DFT results

## AgAuS in P21/m
HSE06+D3(BJ) results
electron effective mass m*: 0.14 m_0

## ordered MgSn0.5Si0.5As2 in I-4
DFT-HSE06 results
electron effective mass m*: 0.13 m_0

## CaMgBiCl in R-3m
r2SCAN+D4 results
electron effective mass m*: 0.34 m_0

## BiSbTe3 in Cm
MGGAC results
electron effective mass m*: 0.17 m_0